Calculations on LaIrAl [P-62m] with LDA yield a theoretical band-gap energy of 0.00 eV.
With HSE06, we obtain for YCoSi [No. 129] (remark: doubtful: it relaxed to a cell whose proportions differ from the given one's by over 8%) a magnetic moment of 0.59 μB per atom.
Calculations on In3BN4 [No. 215] with HSE06 yield an incompressibility of 183 GPa.
Calculations on Ca6SnS8 [Fm-3m] with PBEsol yield a lowest zone-centre optic mode frequency (negative when imaginary) of 94.93 cm⁻¹ and a signed birefringence (nε − nω) of 0.000.